First-principles data

tetragonal Al5 Cu2 Ni2 Ru1 (P4/mmm), (110) slab, thickness t = 8.4 Å; r²SCAN; work function 4.80 eV
hexagonal Ca3 Ge2 In3 Pd1 (P-62m), (10-10) slab, thickness t = 12.6 Å; r²SCAN; work function 3.23 eV
monoclinic Ge2 Pt1 Zr2 (C2/m), (001) slab, thickness t = 17.4 Å; r²SCAN; work function 3.71 eV
hexagonal Eu1 Hg3 (P6_3/mmc), (0001) slab, thickness t = 7.6 Å; HSE06 (remark: not the ground state); work function 3.53 eV
Al2 Ir2 La1, (100) thin film, ~8 Å thick, indexed on the ordered crystal's axes, outermost Al replaced by In; HISS; work function 3.94 eV
TiPdNiAu (I-4m2), (100) surface, 11.5 Å film; r2SCAN+rVV10; work function 4.57 eV
hexagonal B4 Ti1 Zr1 (P6/mmm), (11-20) slab, thickness t = 6.2 Å; r²SCAN; work function 4.24 eV
BaIr2GaSn (P4/nmm), (100) surface, 8.9 Å film; r²SCAN; work function 3.43 eV
Al1 Au2 La1 Zn1, (100) thin film, ~8 Å thick; PBEsol; work function 3.75 eV
Mo2 S6 Ta1, ultrathin sheet; LDA; work function 6.06 eV
WZnAl2 (I-4m2), (100) surface, 7.4 Å film; SCAN+rVV10; work function 4.38 eV
monoclinic Ba1 Cu1 Sn1 (C2/m), (110) slab, thickness t = 16.6 Å; PBEsol; work function 2.64 eV
tetragonal Al3 Nb1 Pd2 (P4/mmm), (101) slab, thickness t = 11.3 Å; r2SCAN+SOC; work function 4.46 eV
trigonal Cu3 Ni1 Si2 Sr2 (P3m1), (11-20) slab, thickness t = 4.1 Å; WC; work function 2.90 eV
tetragonal Rh1 Ta1 (P4/mmm), (101) slab, thickness t = 4.6 Å; PBEsol; work function 4.79 eV
monoclinic Mo3 Ti1 (P2_1/m), (010) slab, thickness t = 6.6 Å; PBEsol; work function 4.69 eV
monoclinic Ag2 As1 Mn2 S6 (C2/m), (110) slab, thickness t = 10.1 Å; LDA (remark: not the ground state); work function 4.93 eV
Hf1 S2 Te2 Zr1, neutral point defect V_Hf in a sheet, 36-atom supercell; r²SCAN; work function 5.99 eV
orthorhombic Ba1 Ca1 Ge1 (Pnma), (100) slab, thickness t = 8.5 Å; WC; work function 2.85 eV
Ru1 Sc2 Sn1, (110) thin film, ~9 Å thick, indexed on the ordered crystal's axes, outermost Ru replaced by Ni; HSE06; work function 3.74 eV
Ca5Pd4Ag (P4/mmm), (110) surface, 5.0 Å film; HSE12s; work function 2.73 eV
orthorhombic Au1 In4 Pd1 Sr2 (Amm2), (010) slab, thickness t = 4.6 Å; r²SCAN; work function 3.32 eV
As2 Hf1 Mg1, (11-20) thin film, ~8 Å thick, indexed on the ordered crystal's axes, outermost As replaced by P; PBEsol; work function 4.29 eV
Sr2Pd (I4/mcm), (100) surface, 7.4 Å film; HSE06; work function 2.50 eV